DFT results

We ran r²SCAN on neutral V_Al (site 1 of 3) in monoclinic AlInSb2 (No. 6) (48-atom host supercell, chemical potentials taken from the elemental phases) (remark: doubtful) and found that its defect formation energy is 2.77 eV.
When neutral Pt_i in hexagonal PtPdGe (No. 186) (36-atom host supercell, chemical potentials taken from the elemental phases) is calculated with N12 (remark: doubtful: it includes the strain energy of another functional's geometry), the defect formation energy is 1.43 eV.
When a neutral Zn vacancy (site 1 of 3) in Mg3CdZn3O7 (Cm) (28-atom cell, from the pure elements) is calculated with SevenNet-0 (machine-learned potential), the defect formation energy is 5.60 eV.
When neutral V_Se (next to 3 Ca, 1 Mn and 2 Sn) in monoclinic SnMnCa2Se4 (No. 10) (32-atom host supercell, chemical potentials taken from the elemental phases) is calculated with r²SCAN, the defect formation energy is 3.49 eV.
When neutral V_W (next to 9 Al and 3 Cu) in trigonal Al8CuAgW2 (No. 149) (36-atom host supercell, chemical potentials taken from the elemental phases) is calculated with r2SCAN+SOC (remark: doubtful: it includes the strain energy of another functional's geometry), the defect formation energy is 1.34 eV.
When neutral V_Sr in rhombohedral ZrSrN2 (No. 166) (52-atom host supercell, chemical potentials taken from the elemental phases) is calculated with PET-OMat-S (machine-learned potential), the defect formation energy is 3.35 eV.
When a neutral Sc vacancy (next to 3 S and 3 Se) in Sc4SeS3 (P63/mmc) (48-atom cell, from the pure elements) is calculated with r2SCAN-L (remark: doubtful: it includes the strain energy of another functional's geometry), the defect formation energy is 1.08 eV.
We ran r2SCAN+D3(BJ) on neutral V_Sb (site 1 of 4) in orthorhombic AlGa2Sb3 (No. 25) (24-atom host supercell, chemical potentials taken from the elemental phases) (remark: doubtful: it includes the strain energy of another functional's geometry) and found that its defect formation energy is 3.70 eV.